We ran DFT (r2SCAN) on Al<sub>2</sub>Mn<sub>2</sub>Ge (space group C2/m) and found that its lowest antisite pair formation energy is -0.04 eV.

When Al<sub>2</sub>Zn<sub>2</sub>La (space group I4/mmm) is calculated with DFT (r2SCAN), the lowest antisite pair formation energy is 0.26 eV.

We ran DFT (r2SCAN) on CdCuAgSiTe<sub>4</sub> (space group I-4) and found that its lowest antisite pair formation energy is 0.11 eV.

We ran DFT (r2SCAN) on cubic SnNb<sub>3</sub> and found that its lowest antisite pair formation energy is 0.56 eV.

We ran DFT (r2SCAN) on Mn<sub>2</sub>As (space group P4/nmm) (remark: another defect is cheaper) and found that its lowest antisite pair formation energy is 2.93 eV.

We ran DFT (r2SCAN) on Fe<sub>3</sub>TcZr<sub>2</sub> (space group P6<sub>3</sub>/mmc) and found that its lowest antisite pair formation energy is 0.29 eV.

We ran r2SCAN+rVV10 on MgAg<sub>2</sub>GeS<sub>4</sub> (space group I-4) (elements: metals) and found that its lowest antisite pair formation energy is 0.36 eV.

We ran DFT-PBEsol on ThSi2 (space group I41/amd) (elements: metals) and found that its lowest antisite pair formation energy is 5.52 eV.

We ran DFT (r2SCAN) on Sn<sub>4</sub>Zr<sub>3</sub>Sb<sub>2</sub> (space group C2) and found that its lowest antisite pair formation energy is -0.01 eV.

When Nd$_{2}$InTe (space group Cmcm, #63) is calculated with r2SCAN+rVV10, the lowest antisite pair formation energy is 0.78 eV.

When Nb<sub>2</sub>K<sub>3</sub>S<sub>11</sub> (space group C2/c) is calculated with r2SCAN+rVV10, the lowest antisite pair formation energy is 3.55 eV.

When NiCo<sub>4</sub>Zr<sub>5</sub> (space group P4/mmm) is calculated with DFT (r2SCAN), the lowest antisite pair formation energy is 0.13 eV.

When C15 Pt<sub>2</sub>Ca is calculated with DFT (r2SCAN), the lowest antisite pair formation energy is 3.59 eV.

We ran DFT (r2SCAN) on MnAg<sub>2</sub>GeTe<sub>4</sub> (space group I-4) (elements: metals) and found that its lowest antisite pair formation energy is 0.22 eV.

When InZr<sub>3</sub>N (space group Pm-3m) (elements: metals) is calculated with DFT (r2SCAN), the lowest antisite pair formation energy is 1.99 eV.

When arsenopyrite-type RuAsS is calculated with r2SCAN+rVV10, the lowest antisite pair formation energy is 5.24 eV.